Na2MgSiSe4 in I-42m by r2SCAN → V/N 23.4 Å³/atom
CsLaTe2O8 in P-3m1 by BEEF-vdW → G_VRH 10.19 GPa, isotropic Young's modulus in the Voigt–Reuss–Hill (VRH) scheme 25.47 GPa, elastic modulus C11 43.38 GPa, elastic modulus C12 24.40 GPa, elastic modulus C13 7.70 GPa